According to HISS, the (100) face of V₈N [P4₂/mnm, #136] (17.2 Å thin film) has a work function Φ of 4.8 eV.